Simulation summary

According to binary-encounter-Bethe (BEB) theory on Hartree-Fock orbitals with an ωB97M-V threshold, gaseous SiPh (name: phenylsilicon) (remark: not checked against measurements) has a 50 eV total electron ionisation (EI) cross-section of 15.9 Å², a 70 eV total electron ionisation (EI) cross-section of 16.3 Å², a 100 eV total electron ionisation (EI) cross-section of 15.5 Å², a 200 eV total electron ionisation (EI) cross-section of 11.9 Å², a 500 eV total electron ionisation (EI) cross-section of 6.86 Å² and a 1000 eV total electron ionisation (EI) cross-section of 4.13 Å².